1. non-crystalline SiO2 with 1 mol of OH per 6 mol of Si (simulation cell Si36O75H6), reaction Si-OH + HBr → Si-Br + H2O of one molecule with one Si-OH bond, one 1.61 Å bond chosen for a low-energy saddle point, first coordination shell 4 O around the attacked Si and 1 H + 1 Si around the leaving O, whose bond angle is 125°: transition-state theory on r2SCAN+rVV10 (remark: not checked against measurements; the glass is a bond-switching model; the highest of 2 saddles; no tunnelling or back reaction) log10 of the attempt frequency in s⁻¹ at 25 °C, including the zero-point energy factor 10.1, log10 of the first-order rate constant in s⁻¹ at 400 °C for a molecule adjacent to the bond 5.2, common logarithm of the rate per bond in s⁻¹ at sorption equilibrium with 1 bar of gas at 400 °C -0.9, log10 of the attempt frequency in s⁻¹ at 400 °C, including the zero-point energy factor 11.1, log10 of the first-order rate constant in s⁻¹ at 900 °C for a molecule adjacent to the bond 8.0, common logarithm of the rate per bond in s⁻¹ at sorption equilibrium with 1 bar of gas at 900 °C 1.6
2. H2 on Ru(10-15) in the presence of preadsorbed acac (2.4 ligands/nm²), 1.69 nm² cell, acac: acetylacetonate: optB88-vdW//rev-vdW-DF2 (remark: the same calculation in rev-vdW-DF2 missed its lab check on clean surfaces; it may split as it lands; the clean surface's cell may differ in width) change in E_ads with respect to the pristine surface (positive = less strongly bound) 0.10 eV
3. antipolar orthorhombic (Pbca) Hf0.5Zr0.5O2 with Be on 3.12% of the cation sites and compensating vacancies on 1.56% of the O sites, clamped to the polar phase's (111) plane at 0% biaxial strain, in its own lowest orientation, one quasi-random Zr16Hf15BeO63 cell: r2SCAN+rVV10 effective CN of Be 3.0, average bond length lav of Be 1.575 Å, effective CN of Hf 6.7, average bond length lav of Hf 2.131 Å, effective CN of Zr 6.7, average bond length lav of Zr 2.150 Å
4. single Cs adatom on a free-standing pristine InSe monolayer: r2SCAN+rVV10 (remark: not checked against measurements) ΔE‡ for passage through the sheet, relative to the landing site 3.16 eV
5. pristine (111) facet of Ni, ordered monolayer of the thiol C12H10S (R-SH → RS* + ½ H2, R = biphenyl-4-yl), molecular coverage 3.85 nm⁻², 2 per periodic cell: BEEF-vdW on rev-vdW-DF2 geometries (remark: not checked against measurements; uncertain by about 0.2 μB) adsorbate-induced shift in the spin moment of the FM slab -0.4 μB per molecule
6. H2* → 2 H* on the (112) facet of tetragonal WSi2, Si-terminated and precovered with 9.6 N per nm², 1.24 nm² of surface per periodic cell: RPBE//rev-vdW-DF2 (remark: not checked against measurements; the surface itself rearranges; the layer rearranges into a lower form than its reference; the layer has a lower arrangement that the search missed; may include a further rebuilding of the surface) reaction energy with each species adsorbed separately -2.48 eV
7. HBr adsorbed on the (10-10) face of β-Si3N4 carrying 4.5 × 10¹⁴ cm⁻² NH2 and 4.5 × 10¹⁴ cm⁻² NH, molecular adsorption, coverage 0.76 nm⁻²: RPBE-D3//r2SCAN+rVV10 (remark: not checked against measurements; at best metastable, as a reacted form is lower in r2SCAN+rVV10) adsorption energy, negative when adsorption is favourable -0.30 eV
8. amorphous Ga-Zn oxide (Ga:Zn = 1:2), H atom (neighbours Ga at 1.60 Å (which has 3 O), Zn at 1.82 Å (3 O); nearest O at 2.64 and 2.66 Å) at an O vacancy holding one H (charge 0; as H on metal; the missing O was bonded to 2 Ga and 1 Zn; nearest metals Zn at 1.6 Å, Ga at 2.0 Å, Ga at 2.6 Å, Ga at 3.2 Å and Zn at 3.2 Å): LAK on r2SCAN geometries (remark: a learned potential made the glass; it may ionize in a larger cell; this form is never the stable one in HSE06) s-channel spin population in the atom's projector augmented-wave sphere 0.001 electrons
9. GeSe2 glass, reaction Ge-Se + NH3 → Ge-NH2 + H-Se of one molecule with one Ge-Se bond, mean value for 3 representative bonds: PBE0-D3(BJ) on r2SCAN+rVV10 geometries (remark: barely checked against measurements; a learned potential made the glass; probably about 0.2 eV too low, to judge by coupled cluster on molecules; a higher saddle may lie on the way; at some sites a higher saddle may lie on the way) reaction barrier measured from the free molecule and the empty glass 1.22 eV, reaction barrier measured from the molecule's most stable state beside the bond 1.30 eV
10. amorphous InGaZnO4 with a surface OH density of 6.9 nm⁻², band of the W-F stretch of F bonded to W (the higher in wavenumber of 2 such; one mode per cell) at the reacting site after the step O-H* + O-WF5* → (O)2WF4* + HF (earlier: WF6 binds at O-H and loses F as HF), cell covering 1.2 square nanometres: rev-vdW-DF2 (remark: such values missed their lab check in r2SCAN+rVV10; one small patch, and a learned potential made the glass; the product may have lower forms) harmonic frequency ω 665 cm-1
11. Ti2AlC (P63/mmc), W migration by the vacancy mechanism, starting from W on Al's site and a vacancy of Al, whose lowest pair has W moved to Ti's site: RPBE on r2SCAN geometries (remark: the same calculation in r2SCAN missed its lab check) activation energy of diffusion at a fixed vacancy concentration 0.71 eV
12. diamond-cubic germanium (Fd-3m, cubic), pair made of B on a lattice site and Si on a lattice site, at the measured lattice, charge -1, C3v symmetry, atom: the defect's Si, with 1 B and 3 Ge as neighbours: r2SCAN largest principal self-force constant with all other atoms frozen 12.9 eV/Å², intermediate principal value of the onsite force-constant tensor Φii (all other atoms clamped) 11.3 eV/Å², on-site force constant along the softest direction (all other atoms fixed) 11.3 eV/Å²